First-principles data

HSE06 ΔSCF on r2SCAN geometries gives substitutional Te on the P site complexed with a P vacancy in zincblende GaP (F-43m) (charge 0, atom: P with 4 Ga at 2.34 to 2.36 Å, 3.9 Å from the defect) (remark: such values missed their lab check, which had only other elements; one k-point can split like atoms by about 0.3 eV) a P 2p core-level shift relative to the perfect crystal of -0.19 eV.